Simulation summary

| Crystal | Space group | Method | Result |
|---|---|---|---|
| Br2F5 | P-1 | r²SCAN+rVV10 | energy of formation -0.87 eV/atom |
| Ba2EuReO6 | I4/m | r2SCAN | colour CIELAB (L*) 39; colour CIELAB (a*) -2; colour CIELAB (b*) -9; colour CIELAB (C*) 10 |